DFT results

At the HSEsol level, Al4InAgSe8 (space group C2) shows a ΔH_f of -0.86 eV per atom.